DFT results

At the r2SCAN+SOC level, HfAuCu4 (F-43m, no. 216) shows a density of states within about 0.2 eV of the Fermi level of 0.499 states/eV per atom.
At the r2SCAN level, Mg2SnPbS2Se2 (Cm, no. 8) shows a lattice constant a of 13.89 Å, a lattice constant b of 3.963 Å, a lattice constant c of 6.792 Å, a density of 5.345 g/cm³, a mean distance to the nearest neighbour of 2.681 Å and a β of the conventional cell of 97.62 °.
According to PBEsol+SOC, GdCoSi3 (Fmm2) has a density of states within about 0.4 eV of the Fermi level of 0.370 states/eV per atom, a largest spin moment on one atom of 6.695 μB and a largest orbital moment on one atom, in size of 0.066 μB.
At the HISS level, VMoPt4 (Pmmm, no. 47) shows a density of states within about 0.4 eV of the Fermi level of 0.423 states/eV per atom.
According to PET-OMat-S+D3(BJ) (machine-learned potential), ZrSn2S4Se2 (Cm, no. 8) has a volume of 23.5 Å³/atom.
According to HSE06, ZrNbVN3 (P-3m1, no. 164) (remark: doubtful: it includes the strain energy of another functional's geometry) has a formation energy of -1.28 eV/atom.
According to r2SCAN, gallium vanadate (GaVO4) (I4_1/amd, no. 141) (on the lattice of ScVO4) (remark: without LO-TO splitting) has a highest zone-center phonon frequency of 838 cm-1.
At the r2SCAN+rVV10 level, Pb2TeBr2 (R-3m, no. 166) (on the lattice of Pb2TeI2) shows a mean distance to the nearest neighbour of 3.115 Å and a mean distance from the Br site to its 3 nearest neighbours of 3.076 Å.
At the DD-PBE0 level, ordered Sn0.75Ge0.25O2 (P-4m2, no. 115) (-1% biaxial strain in the (110) plane) shows a computed band gap of 3.78 eV.
According to PET-OMat-S (machine-learned potential), KAg2SbSe4 (I-42m, no. 121) has a formation energy of -0.37 eV/atom.
At the r2SCAN+D3(BJ) level, Na2ZnCl4 (Cmmm) shows a lowest optical phonon at the zone centre (negative if imaginary) of 77.10 cm⁻¹, a mean electronic relative permittivity of 2.642 and a long-wavelength refractive index (mean over directions) of 1.625.
At the HSE06 level, Hf3SiC (Pm-3m, no. 221) (remark: doubtful: it includes the strain energy of another functional's geometry) shows a formation energy of -0.42 eV/atom.
At the PBEsol level, Ag2Cu (P4/nmm) shows a lattice constant a of 2.852 Å, a lattice constant c of 10.99 Å, a density of 10.38 g/cm³ and a mean distance to the nearest neighbour of 2.653 Å.
At the HSE06+D3(BJ) level, HfTeSe (C2/m, no. 12) (-0.75% biaxial strain in the (100) plane) (remark: doubtful) shows a computed smallest direct gap of 0.527 eV.
At the PBEsol level, CaIn4Bi2 (C2/m, no. 12) shows a density of states within about 0.4 eV of the Fermi level of 0.483 states/eV per atom.
At the r2SCAN+SOC level, LaCu2HgSi (I4mm, no. 107) shows a formation energy of -0.44 eV/atom.